We ran HISS on Ga<sub>3</sub>Y<sub>6</sub>Mg<sub>2</sub>Si (I4mm, #107) (-2.4% biaxial strain in the (001) plane, other dimensions held) and found that its density of states within about 0.4 eV of the Fermi energy is 0.431 states/eV per atom, its strain energy is 12.58 meV per atom and its mean in-plane stress (negative in compression) is -3.672 GPa.